DFT results

| Compound | Symmetry | Case | Theory | Remark | Closest boron–antimony distance, charge state +1 [Å] |
|---|---|---|---|---|---|
| ordered Ga0.5Al0.5Sb | P-4m2, #115 | boron interstitial, ordered phase of the alloy | r2SCAN+rVV10 | the guest may have taken a host atom's site | 2.35 |